r2SCAN meta-GGA gives Ti8C3O3N (R-3m) an electrons per atom (filled shells, Ti 3d) of 2.7, a band centre from the Fermi level (filled shells, Ti 3d) of -3.29 eV, an electrons per atom (filled shells, C 2p) of 3.4, a band centre from the Fermi level (filled shells, C 2p) of -4.07 eV, an electrons per atom (filled shells, O 2p) of 5.0 and a band centre from the Fermi level (filled shells, O 2p) of -6.98 eV.
HSE06 hybrid DFT gives orthorhombic NiPNO5 (Pmn21) a sizes of the largest moments within atomic spheres (Ni) of 1.68 μB.